DFT results

Compound  Symmetry  Case  Functional  Density of electronic states g(E) within roughly 0.4 eV on either side of the Fermi level [states/eV per atom]
ScPtGaAl  Cmc21  Cd substituting for Al, 1 in 8  DFT-r2SCAN  0.401
TiTa<sub>3</sub>Nb<sub>2</sub>C<sub>3</sub>  P3m1  molybdenum substituting for tantalum (site 1 of 3), site fraction 1/12  DFT-HSE06  0.322
Pt<sub>5</sub>Ag<sub>6</sub>  Cm  -  DFT-HSE06  0.353
Cu3AlTe4  I-42m  -  DFT-PBEsol  0.535
CaCuPtGe2  I-4m2  Na substituting for Ca, 1 in 5  DFT-HSE06  0.351
IrPdNi2Si2  #99  bismuth atom occupying a silicon lattice site (Bi_{Si}) (next to 1 Ir, 4 Ni and 4 Pd), 1/8 substitution  HISS  0.208
Ba3Mg2Al7  R-3m  Si substituting for Al (6-fold site), 1 in 28  AM05  0.460
CdSnAsSb  R3m  -  DFT-PBEsol  0.120